{"formula": "HfSiO4", "sg": "I41/amd", "case": "La on Hf's site next to Ti on Hf's site, in its lowest form at each charge", "xc": "HSE06", "remark": "the supercell may bias an open shell's anisotropy; not checked against measurements", "shift of the defect formation energy on -1.5% hydrostatic volume change, q = +1, Fermi level pinned at the valence band maximum [meV]": 263, "shift of the defect formation energy on +1.5% hydrostatic volume change, q = +1, Fermi level pinned at the valence band maximum [meV]": -269, "formation enthalpy change of the defect in charge state +1 with -2% equibiaxial strain in the (001) plane, Fermi energy at the valence-band edge [meV]": 267, "formation enthalpy change of the defect in charge state +1 with +2% equibiaxial strain in the (001) plane, Fermi energy at the valence-band edge [meV]": -315, "change in defect formation energy at -1% strain under uniaxial stress along [100] for charge state +1, most favorable orientation, Fermi level at the VBM [meV]": 61, "change in defect formation energy at +1% strain under uniaxial stress along [100] for charge state +1, most favorable orientation, Fermi level at the VBM [meV]": -81}
{"formula": "gas-phase reaction between SiF4 and GeH3 yielding SiF3 and GeH3F by abstraction", "xc": "transition-state theory with Eckart tunneling on ωB97M-V//ωB97X-D3(BJ)", "log10 of the per-collision reaction probability at 100 °C in the high-pressure limit": -26.7, "log10 of the per-collision reaction probability at 200 °C in the high-pressure limit": -21.8, "log10 of the per-collision reaction probability at 300 °C in the high-pressure limit": -18.5, "log10 of the per-collision reaction probability at 400 °C in the high-pressure limit": -16.2}
{"formula": "hexagonal La2O3", "sg": "P-3m1", "case": "Hf on La's site next to Y on La's site, charge 0, spin 1/2, about C1 symmetry, nucleus: La with 7 O at 2.34 to 2.75 Å, 3.85 Å from the atom with the most spin", "xc": "DD-PBE0 on HSE06 geometries", "remark": "the isotropic part lacks core polarization", "isotropic HFCC for lanthanum-139 [MHz]": 20.9, "¹³⁹La dipolar hyperfine term A_dip (A∥ = A_iso + 2A_dip) [MHz]": -0.42}
{"formula": "disilicon dinitride oxide", "case": "primary N recoil, sinoite structure, c < b < a, PKA bonded to 3 Si, 200-atom supercell, 0 K, recoil along [-0.17 1 -0.64], 54° from the direction to a bonded neighbor, impact parameter 1.4 Å with the Si atom 1.0 Å ahead", "xc": "r2SCAN molecular dynamics", "remark": "this method missed its lab check in oxides; from the kinematics of one head-on collision with a free atom", "kinematic threshold energy Eth of incident H ions for any lasting lattice damage [eV]": 65.5, "kinematic threshold energy Eth of incident He ions for any lasting lattice damage [eV]": 23.7, "kinematic threshold energy Eth of incident B ions for any lasting lattice damage [eV]": 16.7, "kinematic threshold energy Eth of incident F ions for any lasting lattice damage [eV]": 16.8, "kinematic threshold energy Eth of incident Ar ions for any lasting lattice damage [eV]": 21.3, "kinematic threshold energy Eth of incident As ions for any lasting lattice damage [eV]": 30.9}
{"formula": "OH-terminated α-Al2O3(1-102) with terminal and bridging OH densities of 4.1 and 4.1 nm⁻², respectively", "case": "C atom (in C2H6Al; bonded to 3 H and Al) of reacted AlMe3 (split into C2H6Al (on Al and O) and CH3 (on Al)), surface concentration Γ = 0.82 nm⁻²", "xc": "r2SCAN ΔSCF on r2SCAN+rVV10 geometries", "remark": "its lab check passed, but had no case like this; other products may be lower", "C 1s core ionization energy (relative to the vacuum level of the surface with no adsorbate, calibrated using one experimental peak) [eV]": 288.46}
{"formula": "ordered AlSb0.125As0.875", "sg": "F-43m", "case": "interstitial K atom (K_i), ordered alloy, chemical potentials referenced to the elemental phases", "xc": "r2SCAN with HSE06 band edges", "remark": "a lower state may be missing; not checked against measurements", "formation energy for EF in the middle of the band gap [eV]": 2.32, "favoured charge state with the Fermi energy at the middle of the band gap [e]": 1}
{"formula": "Rh(acac)(CO)2 adsorbed on Rh(111) precovered with 3.8 CO per nm²", "case": "1.57 nm² cell, acac: acetylacetonate", "xc": "r2SCAN+rVV10//rev-vdW-DF2", "remark": "the same calculation in rev-vdW-DF2 missed its lab check on clean surfaces; the slab's lower magnetic state isn't used", "adsorption energy (negative values indicate binding) [eV]": -4.20, "shift in adsorption energy vs. the clean surface (positive if weaker) [eV]": -0.26}
{"formula": "N on O's site near the interface of amorphous Al2O3 on amorphous InGa3Zn2O8", "case": "2.5 Å into the amorphous InGa3Zn2O8 from interface 1, at a site bonded to 2 Ga + 2 Zn", "xc": "HISS", "remark": "one site in one model; a metastable level in HSE06; the same calculation in HSE06 missed its lab check", "ε(0/-1) − E_VBM, a-InGa3Zn2O8 [eV]": 2.29}
{"formula": "pristine (111) facet of Ag", "case": "ordered monolayer of the thiol C12H23F3S (R-SH → RS* + ½ H2, R = 12,12,12-trifluorododecyl)", "xc": "r2SCAN+rVV10 on rev-vdW-DF2 geometries", "remark": "not checked against measurements; without the metal adatoms that real thiolates bind; a small difference, which magnifies errors", "energy change per molecule added on taking the packing density from 3.47 to 3.97 per nm² (negative if energy is released) [eV]": -1.9, "energy change per molecule added on taking the packing density from 3.97 to 4.63 per nm² (negative if energy is released) [eV]": -1.9}
{"formula": "Be+Ti co-substituted AlN in the zinc blende structure (cation site fractions: Be 25%, Ti 25%)", "case": "unstressed, disorder represented by a single Al24Be12Ti12N48 quasirandom cell", "xc": "LDA", "remark": "not checked against measurements", "energy above the wurtzite phase [meV per formula unit]": 75.8}
{"formula": "clean platinum (111) surface", "case": "reaction Ti(NMe2)4 → Ti(NMe2)3* + NMe2* (dissociative adsorption), surface supercell of 1.07 nm²", "xc": "r2SCAN+rVV10", "remark": "its electronic state is in doubt", "change in zero-point energy on adsorption, before reaction [eV]": 0.02}
{"formula": "osmium", "sg": "P6_3/mmc", "case": "Ti diffusing by the vacancy mechanism, substitutional on the Os site, paired with V_Os", "xc": "r²SCAN", "remark": "not checked against measurements", "barrier to migration parallel to the (001) plane [eV]": 3.20, "Em (3D), upper bound [eV]": 3.29, "highest saddle-point energy for solute jumps, relative to the most stable solute–vacancy pair [eV]": 1.52, "Eb(solute–vacancy), with Eb > 0 for attraction [eV]": 0.09}
{"formula": "ordered ZnSe0.25S0.75", "sg": "P-43m", "case": "S-site Ge (Ge_S), alloy with an ordered atomic arrangement", "xc": "DD-RSH-CAM", "trap level Et − Ev (−1/−2) [eV]": 3.06, "trap depth Ec − Et (−1/−2) [eV]": 0.65}
{"formula": "reaction Sc(MeCp)3(g) + SiH3N(CH3)2(g) → ScSi(s) + 3 cyclo[C(CH2)CHCHCHCH](g) + CH3NCH2(g) + 7/2 H2(g)", "xc": "optB88-vdW//rev-vdW-DF2", "remark": "this method missed its lab check, putting depositions too far uphill", "reaction energy (electronic) [eV]": 6.96, "Gibbs free energy change at 200 °C for gaseous reactants and products each at 1 bar [eV]": 2.65, "Gibbs free energy change at 300 °C for gaseous reactants and products each at 1 bar [eV]": 1.91, "Gibbs free energy change at 400 °C for gaseous reactants and products each at 1 bar [eV]": 1.16}
{"formula": "second intermediate in the aqueous oxidation of the Si-C bond of Si(OH)F2-CH2SiH3 (a cluster model of SiC or SiCO) by H2O2 with F⁻", "case": "3 further explicit waters, etchant at 1 mol/L, its parts already together, multistep oxidation; at this point: adduct", "xc": "B3LYP-D4/C-PCM", "interatomic distance r(Si-C) for the bond to the departing group [Å]": 1.914}
{"formula": "4H-silicon carbide", "case": "Si-site Ta (Ta_Si), 4H polytype, charge -1, spin 1, on the quasi-cubic site of Si, about C3v symmetry, nucleus: Si with 4 C at 1.84 to 1.92 Å, 2.89 Å from the atom with the most spin, mean of 3 alike", "xc": "HSE06", "remark": "the isotropic part lacks core polarization", "smallest-magnitude principal value of the ²⁹Si hyperfine tensor [MHz]": -25.7, "intermediate-magnitude principal value of the ²⁹Si hyperfine tensor [MHz]": -26.5, "²⁹Si principal hyperfine coupling constant of largest magnitude [MHz]": -27.4}
{"formula": "amorphous In-Ga-Zn oxide (In:Ga:Zn = 2:1:2)", "case": "O atom (neighbours Zn at 2.00 Å (which has 4 O), Zn at 2.08 Å (6 O), In at 2.11 Å (5 O), In at 2.16 Å (5 O); 2.46 Å from the defect) at an O vacancy (charge +2; the missing O was bonded to 2 In and 1 Zn; nearest metals In at 2.3 Å, Zn at 2.6 Å, Zn at 2.8 Å, In at 2.9 Å and Zn at 3.2 Å)", "xc": "LAK ΔSCF on r2SCAN geometries", "remark": "not checked against measurements; a learned potential made the glass; without the cell's charged background, about 0.2 eV higher per unit of positive charge", "ΔBE(O 1s) relative to the O mean in the defect-free film [eV]": 0.21}
{"formula": "monoclinic gallium(III) oxide", "case": "vacancy–Ca complex (V_O–Ca_Ga), charge +2, spin 1/2, on the Ga site with 4 O at a mean 1.84 Å and the O site with 3 Ga at a mean 1.91 Å, about C1 symmetry, nucleus: Ga with 6 O at 1.92 to 2.08 Å, 2.06 Å from the atom with the most spin", "xc": "r2SCAN on HSE06 geometries", "spin density integrated over the atom's Voronoi cell [electrons]": -0.007}
{"formula": "reaction of adsorbed RuCl2(CO)3 with adsorbed Si to give adsorbed RuCl(CO)3 and adsorbed SiCl on Ru(0001) pre-covered with 12.6 Si atoms per nm²", "case": "A = 1.59 nm²", "xc": "harmonic transition-state theory on RPBE//rev-vdW-DF2", "remark": "the surface itself rearranges; an adsorbed state may be short-lived; it may split as it lands; the layer has a lower arrangement that the search missed; the barrier may be far too high, as the path may not begin at the reactant's lowest pose; the search may have missed a lower arrangement of the layer; may be too fast, as any rise to the separated fragments isn't counted", "log₁₀(k1/s⁻¹), forward step, per site with θ = 1 for each adsorbed reactant, T = 200 °C": 2.2, "log₁₀(k1/s⁻¹), forward step, per site with θ = 1 for each adsorbed reactant, T = 300 °C": 3.9, "log₁₀(k1/s⁻¹), forward step, per site with θ = 1 for each adsorbed reactant, T = 400 °C": 5.2}
{"formula": "aqueous [Ge(C6H4NO2)(OH)3(H2O)]", "case": "distorted octahedral, singlet, ligand bound by 1 carboxyl O and 1 ring N; ligand, in any protonation state: picolinate", "xc": "ωB97M-V/SMD//B3LYP-D4 with no outer waters", "IAO-derived charge on the germanium atom [e]": 1.67, "intrinsic atomic orbital charge on the picolinate ligand [e]": -0.32, "average IAO charge per hydroxide ligand [e]": -0.50, "net charge of the inner-sphere water molecule in the intrinsic atomic orbital basis [e]": 0.15, "intrinsic atomic orbital (IAO) charge of the most positive hydrogen [e]": 0.430}
{"formula": "a-Ga-Zn-O (cation ratio Ga:Zn = 2:1)", "case": "Ga atom (bonded to 4 O; 3.52 Å from the defect) at an O vacancy (charge 0; the missing O was bonded to 2 Ga and 1 Zn; nearest metals Ga at 1.4 Å, Ga at 1.7 Å, Zn at 2.3 Å, Ga at 3.1 Å and Ga at 3.1 Å)", "xc": "r²SCAN", "remark": "not checked against measurements; a learned potential made the glass; with the core hole its sign may differ", "Ga 1s XPS binding energy shift (initial-state approximation) referenced to the mean of all Ga sites in the defect-free film [eV]": 0.36, "initial-state chemical shift of the Ga 1s XPS binding energy from the same atom's defect-free value [eV]": 0.04}
{"formula": "reaction W(CH3)6(g) + SiH4(g) → W(SiH3)(CH3)5(g) + CH4(g)", "xc": "ωB97M-V//ωB97X-D3(BJ)", "Eckart tunnelling correction κ for the highest-energy TS at 100 °C": 1.4, "Eckart tunnelling correction κ for the highest-energy TS at 200 °C": 1.3, "Eckart tunnelling correction κ for the highest-energy TS at 300 °C": 1.2, "Eckart tunnelling correction κ for the highest-energy TS at 400 °C": 1.1}
{"formula": "a-HfO2/a-In3GaZn2O8 stack", "case": "Zn atom (bonded to 5 O at 2.02 to 2.29 Å; 2.4 Å from the defect's centre; 0.6 Å into the amorphous In3GaZn2O8 from the interface) at an O vacancy with added H (charge +3; 1.1 Å into the amorphous In3GaZn2O8 from the interface) in a stack", "xc": "r2SCAN ΔSCF on HSE06 geometries", "remark": "atoms' shifts narrowly missed their lab check; one small model of the interface; includes a wider rearrangement of the stack; atoms move off their sites; the passivant doesn't stay bonded at the defect", "XPS binding-energy shift of Zn 2p from the same atom's defect-free value [eV]": 0.77}
{"formula": "second transition state in the aqueous oxidation of the Si-As bond of SiF3-AsH2 (a cluster model of arsenic-doped silicon) by HO2⁻", "case": "3 further explicit waters, etchant at 1 mol/L, multistep oxidation; at this point: As-O forms, Si-As breaks, O-O breaks and H transfer", "xc": "B3LYP-D4/C-PCM", "interatomic distance r(Si-As) for the bond to the departing group [Å]": 2.544, "imag. freq. (abs. value) [1/cm]": 421}